Compound	Case	Theory	Result
CFI polymorph of SiO2 under 4 bar at 370 K	SF6 alone	VASP (PBE-TS)	heat of adsorption (−ΔH_ads) 43.3 kJ/mol; guest diffusion barrier 1.33 RT
microporous AlPO4 (IZA code ATO) at 312 K under a pressure of 3.5 bar	CF4 alone	our DFT code (r2SCAN-D4)	heat of adsorption (−ΔH_ads) 33.3 kJ/mol